Computed values

## CaSiF6 (R-3, no. 148), point defect O(i)[0], 32-atom supercell, referenced to the pure elements
MACE-MPA-0 (machine-learned potential) results
formation energy E_f: 2.1 eV

## ordered LiIn0.5Al0.5Se2 (I-42m, no. 121), point defect Cu(i)[0], 40-atom supercell, referenced to the pure elements
r²SCAN+rVV10 results
formation energy E_f: 1.9 eV

## Pb7SnS4Se4 (P2/m, no. 10), point defect Se(S)[0] (site 2 of 3), 32-atom supercell, referenced to the pure elements
HSE06 results
remark: doubtful: it includes the strain energy of another functional's geometry
formation energy E_f: -0.2 eV

## ScAg8Zn4 (C2/m), neutral Ag vacancy (12-fold site), 26-atom cell, from the pure elements
HSE06 results
remark: doubtful: it includes the strain energy of another functional's geometry
formation energy E_f: 0.7 eV

## In2Ga6N7Sb (Pm, no. 6), point defect Li(i)[0], 32-atom supercell, referenced to the pure elements
r2SCAN results
formation energy E_f: -0.5 eV

## MgZn2O3 (Pm), neutral Mg vacancy (site 2 of 2), 24-atom cell, from the pure elements
HSE06 results
remark: doubtful: it includes the strain energy of another functional's geometry
formation energy E_f: 9.0 eV

## Mg2Ni3Si Laves phase, point defect V(Mg)[0], 24-atom supercell, referenced to the pure elements
SCAN results
remark: doubtful: it includes the strain energy of another functional's geometry
formation energy E_f: 2.3 eV

## Sr2Ir4InGe3 (P-4m2, no. 115), point defect Ge(Ir)[0] (site 1 of 3), 30-atom supercell, referenced to the pure elements
SevenNet-l3i5 (machine-learned potential) results
formation energy E_f: 1.0 eV

## VMoF6 (R-3, no. 148), point defect v(Mo)[0], 32-atom supercell, referenced to the pure elements
r2SCAN results
remark: doubtful: two programs disagree under PBEsol
formation energy E_f: 3.1 eV

## MgCrGaS4 (Imma, no. 74), point defect V(Mg)[0], 28-atom supercell, referenced to the pure elements
MACE-MPA-0 (machine-learned potential) results
formation energy E_f: 3.4 eV

## LaZrNi8B2 (P6/mmm, no. 191), point defect La(Ni)[0] (6-fold site), 36-atom supercell, referenced to the pure elements
rev-vdW-DF2 results
remark: doubtful: it includes the strain energy of another functional's geometry
formation energy E_f: 1.6 eV

## LuWO4Cl (P-1, no. 2), point defect V(Cl)[0], 42-atom supercell, referenced to the pure elements
PBEsol results
formation energy E_f: 3.2 eV